DFT results

ScY2AlO6 (R3), on the lattice of ScIn2AlO6 by DFT-PBEsol → nearest-neighbor distance averaged over all atoms 1.973 Å, avg. NN distance at the Y site (6 neighbors) 2.234 Å
tetragonal barium titanate, +1.8% [110]/[001] shear strain by DFT-PBEsol → static relative permittivity 61 [expt.: unstrained BaTiO3 (P4mm): static permittivity 1200 (298 K)]
V2Sn3S8Se2 (P3m1), +3% biaxial strain in (0001), no Poisson relaxation by PBE+D3(BJ) → density of states within about 0.4 eV of the Fermi energy 0.466 states/eV per atom, spin polarization P close to the Fermi level 75.79 %, maximum site-projected spin moment 1.343 μB, strain energy 15.69 meV per atom, average of the two in-plane principal stresses (tension taken as positive) 3.754 GPa
Sn6PAs3 (R-3m) by DFT-PBEsol → mass density 5.469 g/cm³, nearest-neighbor distance averaged over all atoms 2.832 Å, lattice parameter a 9.347 Å, unit-cell edge length c 11.65 Å, avg. NN distance at the Sn site (4 neighbors) 2.880 Å
Mg2ZnSTe2 (P3m1) by DFT-PBE (remark: doubtful) → one-third of the trace of the high-frequency dielectric tensor 6.283, mean long-wavelength refractive index 2.507
NaAlH4 (I41/a), -4.5% biaxial strain in the (001) plane by PBE+D3 → strain energy 8.583 meV per atom, average of the two in-plane principal stresses (tension taken as positive) -2.693 GPa
Pb3SiS8 (R-3m), +1.6% biaxial strain in (0001), no Poisson relaxation by DFT (LDA) → density of states within about 0.4 eV of the Fermi energy 0.352 states/eV per atom, strain energy 2.392 meV per atom, average of the two in-plane principal stresses (tension taken as positive) 1.064 GPa
Sn2SeS, nanosheet, in the Ge2SeS lattice by DFT-PBE → electron affinity 3.0 eV
SiGe (P-6m2), (10-10) biaxial strain, ε = -0.5% by GFN1-xTB (tight binding) → strain energy 0.542 meV per atom, average of the two in-plane principal stresses (tension taken as positive) -0.757 GPa
CaMgPt6O8 (Pm-3), (110) biaxial strain, ε = +1% by DFT-PBE → mass density 11.41 g/cm³, nearest-neighbor distance averaged over all atoms 2.108 Å, shortest Ca–neighbor distance in the first coordination shell 2.571 Å, longest Ca bond length in the first coordination shell 2.712 Å, (110) out-of-plane strain -1.388 %
InAlS3 (Cm) by PBE+D3(BJ) → hole eff. mass (directional harmonic avg.) 0.766 m_0
BaSrTi2O6 (P4mm) by DFT-PBEsol → volume 12 Å3/atom